MACE-MPA-0+D3(BJ) (machine-learned potential) run on rhombohedral In4PAsSb2 [No. 160] finished: shear modulus (Hill average) = 17.69 GPa, Young's modulus (Hill average) = 47.53 GPa, elastic constant C11 = 80.88 GPa, elastic constant C12 = 38.86 GPa, elastic constant C13 = 32.91 GPa, elastic constant C33 = 84.86 GPa
r2SCAN run on trigonal Ru2Al7 [No. 162] finished: resistivity from phonons at 300 K (along c) = 17.00 μΩ cm, electrons' mean free path at 300 K = 6.889 nm
PBEsol run on tetragonal HfTiAg2 [No. 99] finished: density of states within about 0.2 eV of the Fermi level = 0.566 states/eV per atom, mean Fermi velocity = 4.271 10⁵ m/s, shear modulus (Hill average) = 57.22 GPa, Young's modulus (Hill average) = 150.0 GPa, elastic constant C11 = 174.8 GPa, elastic constant C12 = 110.9 GPa
PET-OMat-S (machine-learned potential) run on rhombohedral InGa4PBi4 [No. 160] finished: bulk modulus = 36 GPa
r2SCAN+D4 run on trigonal RbCaSbI6 [No. 149], -0.75% (0001) biaxial strain finished: energy relative to the unstrained cell = 0.383 meV/atom, mean in-plane stress, positive in tension = -0.160 GPa
rev-vdW-DF2 run on NbMo3CN3 [P3m1] finished: density of states within about 0.2 eV of the Fermi level = 0.324 states/eV per atom
SevenNet-l3i5 (machine-learned potential) run on tetragonal Ni2SnIn [No. 123] finished: lowest optical phonon at the zone centre (negative if imaginary) = -60.68 cm⁻¹
PBEsol run on MgHg2ZnTe4 [P-4m2] finished: volume = 32.5 Å³/atom
r2SCAN run on Ag2ZnSiO4 [Pc], +3% biaxial strain in the (001) plane, other dimensions held finished: theoretical band gap = 1.03 eV
r2SCAN run on tetragonal MoRh2Al [No. 123] (remark: without LO-TO splitting) finished: top optical phonon = 350 cm-1
PBEsol run on rhombohedral Hf2TaN2 [No. 160] finished: phonon-limited resistivity at 300 K = 72.8 μΩ cm
r2SCAN+SOC run on cubic Ti6IrSb [No. 200] finished: energy of formation = -0.53 eV/atom
LDA run on Y3Co2Ga [P4/mmm] finished: density of states within about 0.2 eV of the Fermi level = 0.678 states/eV per atom, spin polarisation near the Fermi level = 2.17 %, largest spin moment on one atom = 0.554 μB
DD-RSH-CAM+SOC run on tetragonal Cd2SnGeP4 [No. 82] finished: theoretical band gap = 1.35 eV
vdW-DF3-opt1 run on monoclinic ZrTeSeCl2 [No. 8] finished: energy of formation = -1.36 eV/atom
r2SCAN run on hexagonal ScPt2Zn3 [No. 191] finished: volume = 16.1 Å³/atom
EV93 run on orthorhombic LaCN2F [No. 63] finished: mean electronic relative permittivity = 4.191, long-wavelength refractive index (mean over directions) = 2.047
HSE06 run on tetragonal Al5P4As [No. 119] finished: theoretical band gap = 2.19 eV
WC run on HfZrMoAu [P4mm], on the lattice of HfZrMoRh finished: theoretical band gap = 0.00 eV
r2SCAN run on Föppl-structure LiO, +1% (11-20) biaxial strain finished: lowest optical phonon at the zone centre (negative if imaginary) = 127.2 cm⁻¹, mean electronic relative permittivity = 2.862, long-wavelength refractive index (mean over directions) = 1.692
EAM (force field) run on Ru, +3% uniaxial strain parallel to [11-20] finished: energy relative to the unstrained cell = 11.95 meV/atom, uniaxial stress, positive in tension = 9.543 GPa
PET-MAD-S 1.6 (machine-learned potential) run on rhombohedral In3Ga2AsSb4 [No. 160], with the lattice vectors of In3Al2AsSb4 (remark: without LO-TO splitting) finished: top optical phonon = 243 cm-1
HSE06 run on monoclinic Hf2NiS4 [No. 8] finished: theoretical band gap = 0.93 eV
r2SCAN+SOC run on orthorhombic TaNb2C2 [No. 71] finished: density of states within about 0.2 eV of the Fermi level = 0.347 states/eV per atom
r2SCAN run on tetragonal Sr4La2AlInO2 [No. 139] finished: lowest optical phonon at the zone centre (negative if imaginary) = -32.82 cm⁻¹
r2SCAN run on Ca2NiPtN [P4/mmm] finished: lowest optical phonon at the zone centre (negative if imaginary) = 50.14 cm⁻¹
BEEF-vdW run on cubic Cs2SrCaBr6 [No. 225] (remark: doubtful) finished: hole mass (harmonic mean over directions) = 1.759 m_e
PET-OMat-S+D3(BJ) (machine-learned potential) run on Cd3Zn5S5Se3 [P3m1] finished: energy of formation = -0.70 eV/atom
PBEsol run on Ag2CuPS4 [I-4] (remark: without LO-TO splitting) finished: top optical phonon = 467 cm-1
optB88-vdW run on monoclinic InGaSb2Se2Te4 [No. 6] finished: density of states within about 0.4 eV of the Fermi level = 0.288 states/eV per atom
r2SCAN run on tetragonal Ta2AgPt5 [No. 123] finished: energy of formation = -0.60 eV/atom
HSE06 run on monoclinic Sb3GaP4 [No. 6] finished: density of states within about 0.2 eV of the Fermi level = 0.246 states/eV per atom